Benchmark for MgO2 (Pa-3)

Density: expt.: 3.3 g/cm³ | calculated: PBE0 3.31 g/cm³; HSE06 hybrid DFT 3.312 g/cm³; r2SCAN+rVV10 3.34 g/cm³; r2SCAN+U 3.31 g/cm³; GGA-PBE 3.18 g/cm³; HSEsol 3.39 g/cm³; r2SCAN meta-GGA 3.31 g/cm³; r2SCANh 3.34 g/cm³; DFT-LDA 3.431 g/cm³
Formation energy: expt.: -622 kJ/mol, or -2.15 eV/atom (formation enthalpy, 298 K) | calculated: SevenNet-0 (machine-learned potential) -1.666 eV/atom; r2SCAN+U -1.969 eV/atom; PBE0 -1.738 eV/atom; r2SCAN+D3(BJ)-ATM -1.908 eV/atom; r2SCAN meta-GGA -1.87 eV/atom; SevenNet-l3i5 (machine-learned potential) -1.688 eV/atom; TM -1.866 eV/atom; BLYP -1.892 eV/atom; GGA-PBEsol -1.815 eV/atom; GGA-PBE -1.679 eV/atom; HSE06 hybrid DFT -1.726 eV/atom; DFT-LDA -2.048 eV/atom; MACE-MPA-0 (machine-learned potential) -1.839 eV/atom; r2SCAN+rVV10 -1.931 eV/atom
Cohesive energy: expt.: 303.6 kcal/mol, or 4.388 eV per atom (single crystal, atomization enthalpy at 298.15 K) | calculated: diffusion Monte Carlo on cohesion (with LDA's fixed nodes) 4.2 eV/atom; r2SCAN+rVV10 4.44 eV/atom; r2SCAN meta-GGA 4.33 eV/atom; AFQMC on cohesion (with the RPA's size correction) 4.28 eV/atom